crystal  space group  method  result  experimental value
BaSiTe3  #12  HSE06  theoretical density 4.987 g/cm^3; mean nearest-neighbor separation 2.698 angstrom; unit cell dimension a 12.53 angstrom; lattice constant b 10.19 angstrom; unit-cell parameter c 5.740 angstrom; β angle of the conventional unit cell 94.55 °  -
Li4AgAu3O4  #12  PBEsol  theoretical density 8.870 g/cm^3; mean nearest-neighbor separation 2.083 angstrom; unit cell dimension a 10.80 angstrom; lattice constant b 5.665 angstrom; unit-cell parameter c 5.372 angstrom; β angle of the conventional unit cell 115.8 °  -
Co3Cd2B2  Cmmm  r²SCAN  theoretical density 8.463 g/cm^3; mean nearest-neighbor separation 2.246 angstrom; unit cell dimension a 2.956 angstrom; lattice constant b 19.96 angstrom; unit-cell parameter c 2.814 angstrom; average nearest-neighbor distance at the 14-coordinate Cd site 2.902 angstrom  -
Hg4CdS5  #119  r²SCAN  theoretical density 6.859 g/cm^3; mean nearest-neighbor separation 2.564 angstrom; unit cell dimension a 4.201 angstrom; unit-cell parameter c 29.50 angstrom; average nearest-neighbor distance at the 4-coordinate Hg site 2.571 angstrom  -
Ca3SiO5  #215  r²SCAN  theoretical density 3.099 g/cm^3; mean nearest-neighbor separation 1.971 angstrom; unit cell dimension a 4.964 angstrom; mean separation ⟨d⟩ between calcium and its 6 closest neighbors 2.411 angstrom  Ca3SiO5 (alite): density = 3.21 g/cm³
NaAsTe2  #166  PBEsol  theoretical density 5.242 g/cm^3; mean nearest-neighbor separation 2.966 angstrom; unit cell dimension a 4.151 angstrom; unit-cell parameter c 22.48 angstrom; average nearest-neighbor distance at the 6-coordinate Te site 3.050 angstrom  -
NbPd2  #71  PBEsol  theoretical density 11.10 g/cm^3; mean nearest-neighbor separation 2.777 angstrom; unit cell dimension a 2.803 angstrom; lattice constant b 3.912 angstrom; unit-cell parameter c 8.347 angstrom; average nearest-neighbor distance at the 12-coordinate Pd site 2.784 angstrom  -
Al2Sn2Se3S  #42  r²SCAN  theoretical density 4.514 g/cm^3; mean nearest-neighbor separation 2.511 angstrom; unit cell dimension a 6.205 angstrom; lattice constant b 11.17 angstrom; unit-cell parameter c 11.89 angstrom; mean separation ⟨d⟩ between sulfur and its 2 closest neighbors 2.271 angstrom  -
Hf2CoPdGe2  #156  r²SCAN  theoretical density 11.29 g/cm^3; mean nearest-neighbor separation 2.547 angstrom; unit cell dimension a 4.147 angstrom; unit-cell parameter c 6.592 angstrom; average nearest-neighbor distance at the 7-coordinate Pd site 2.631 angstrom  -
Cs2Pb2I5Br  #38  r²SCAN  theoretical density 4.857 g/cm^3; mean nearest-neighbor separation 3.276 angstrom; unit cell dimension a 6.415 angstrom; lattice constant b 11.96 angstrom; unit-cell parameter c 12.43 angstrom; mean separation ⟨d⟩ between iodine and its 2 closest neighbors 3.209 angstrom  -
WMoTiC3  #174  r²SCAN  theoretical density 9.606 g/cm^3; mean nearest-neighbor separation 2.189 angstrom; unit cell dimension a 5.095 angstrom; unit-cell parameter c 2.797 angstrom; average nearest-neighbor distance at the 6-coordinate Ti site 2.233 angstrom  -
Cs2Na2OIBr  I4mm  r²SCAN  theoretical density 3.866 g/cm^3; mean nearest-neighbor separation 2.821 angstrom; unit cell dimension a 5.037 angstrom; unit-cell parameter c 18.10 angstrom; average nearest-neighbor distance at the 2-coordinate Na site 2.519 angstrom  -